DFT results

rhombohedral Ga₂TeSe [R3m, rhombohedral], -2.4% biaxial strain parallel to (0001)
functional: rev-vdW-DF2
lowest zone-center optical phonon frequency (negative if imaginary): 50.45 cm^-1

Ag2PdSn [Pm], -1% biaxial strain in the (001) plane
functional: DFT-PBE
DOS within ~0.2 eV of E_F: 0.387 states/eV per atom
total energy per atom referenced to zero strain: 1.294 meV atom⁻¹
half-trace of the in-plane stress tensor (compression negative): -1.158 GPa